First-principles data

DFT-r2SCAN predicts that a Ga atom (bonded to 4 O; 2.33 Å from the defect) at interstitial H (charge +1; as a hydroxyl; nearest metals Ga at 2.3 Å, Zn at 2.5 Å, Zn at 2.7 Å, In at 2.8 Å and In at 3.5 Å) in amorphous phase of InGaZnO4 (270 K/ps quench) (remark: not checked against measurements; a learned potential made the glass; includes a lasting rearrangement of the glass; without the cell's charged background, about 0.2 eV higher per unit of positive charge; with the core hole its sign may differ) has an initial-state gallium 1s core-electron binding energy minus its mean value in the film without defects of -0.02 eV and an initial-state Ga 1s core-level shift (CLS) from the same atom's binding energy in the pristine structure of 0.18 eV.
DFT-r2SCAN predicts that a Ga atom (bonded to 5 O; 2.86 Å from the defect) at interstitial H (charge -1; as H on metal; nearest metals Ga at 1.6 Å, Ga at 2.8 Å, Ga at 2.9 Å, Ga at 3.0 Å and Ga at 3.2 Å) in amorphous Ga2O3 (a-Ga2O3) (remark: not checked against measurements; a learned potential made the glass; usually not the lowest form at this charge; without the cell's charged background, about 0.2 eV higher per unit of positive charge; with the core hole its sign may differ) has an initial-state gallium 1s core-electron binding energy minus its mean value in the film without defects of -0.54 eV and an initial-state Ga 1s core-level shift (CLS) from the same atom's binding energy in the pristine structure of -0.11 eV.